Simulation summary

At the DFT (PBEsol) level, Ti-doped orthorhombic Pbcn HfO₂ with 6.25% of cation sites doped (clamped to the polar phase's (111) plane at +3% biaxial strain, in its own lowest orientation, one quasi-random Hf30Ti2O64 cell) (remark: not checked against measurements) shows a minimum pseudocubic lattice parameter of 4.978 Å, an intermediate pseudocubic lattice parameter of 5.174 Å and a longest edge of the pseudocubic cell of 5.564 Å.

According to r2SCAN+rVV10//PBE0-D3(BJ), the gas-phase reaction AlH2(CH2CHCH2) → AlH2 + CH2CHCH2 (remark: not checked against measurements) has a reaction enthalpy at 298 K of 276.4 kJ/mol.

At the r2SCAN with semicore states level, an In atom (bonded to 5 O at 2.08 to 2.23 Å) (the lower in coupling of 2 such) in non-crystalline In–Ga–Zn oxide with [In]:[Ga]:[Zn] = 3:1:2 (defect-free, quenched sample 1) (remark: such values missed their lab check, which had only other elements; a learned potential made the glass) shows a ¹¹⁵In NMR quadrupolar coupling parameter C_Q of -140 MHz.

According to DFT (r2SCAN), Co on the Si site (Co_{Si}) in NiSi₂ (space group Fm3̄m) (remark: the real crystal may never be dilute in its defects; its electronic state is unsure) has a point-defect relaxation volume from a 192-site supercell calculation of -8.3 Å³, a shortest defect–Si distance of 2.49 Å and a Bader charge of the Co defect atom of -0.09 e.